Simulation summary

- Al4ZnCu in I422, substitutional Ag impurity at the Cu site (AgCu), 1 in 4: PET-OMat-S (machine-learned potential) substitution energy 0.61 eV
- ThPd4Al8 in C2/m, Ag substituting for Pd, 1 in 8: PET-OMat-S (machine-learned potential) substitution energy 1.65 eV
- AlZr2N in P63/mmc, substitutional C impurity at the N site (CN), 1 in 8: PET-OMAD-S (machine-learned potential) substitution energy 1.81 eV
- Ti3HfN2 in Amm2, substitutional C impurity at the N site (CN) (next to 1 Hf and 5 Ti), 1 in 8: MACE-MPA-0 (machine-learned potential) substitution energy 1.97 eV
- Mo3ZrTe8 in Pm, substitutional Br impurity at the Te site (BrTe) (site 3 of 8), 1 in 16: PET-OMat-S (machine-learned potential) (remark: doubtful: it includes the strain energy of another functional's geometry) substitution energy -0.64 eV
- ZnCd2MgO4 in P3m1, substitutional Li impurity at the Mg site (LiMg), 1 in 4: GGA-PBEsol substitution energy 3.25 eV
- Cd3SeTe2 in P3m1, substitutional P impurity at the Se site (PSe) (site 2 of 2), 1 in 6: DFT-LDA substitution energy 1.81 eV
- Sn2GeSiO8 in C2/m, substitutional In impurity at the Sn site (InSn), 1 in 6: MACE-MPA-0 (machine-learned potential) substitution energy 1.08 eV
- Al2Ga3InN6 in P3m1, substitutional Mn impurity at the Al site (MnAl) (site 2 of 2), 1 in 6: GGA-PBEsol substitution energy 3.45 eV
- 4Ha-NbSe2, substitutional S impurity at the Se site (SSe) (site 2 of 4), 1 in 24: PBE+D3(BJ) substitution energy -0.45 eV
- Ni2B in I4/mcm, substitutional C impurity at the B site (CB), 1 in 8: GGA-PBE (remark: doubtful: it includes the strain energy of another functional's geometry) substitution energy 2.26 eV
- cubic InN, substitutional O impurity at the N site (ON), 1 in 16: r²SCAN substitution energy -2.61 eV
- A15 Nb3Pb in Pm-3n, Al substituting for Pb, 1 in 8: GGA-PBEsol substitution energy -1.01 eV
- Ta2LuLaO8 in C2, substitutional Nb impurity at the Ta site (NbTa) (site 1 of 2), 1 in 4: GGA-PBE (remark: doubtful) substitution energy 0.39 eV
- SbSeI in Pnma, S substituting for Se, 1 in 8: DFT-LDA (remark: doubtful: it includes the strain energy of another functional's geometry) substitution energy -0.23 eV
- NiPdGeSi in Pmn21, substitutional As impurity at the Si site (AsSi), 1 in 8: GGA-PBE substitution energy 0.64 eV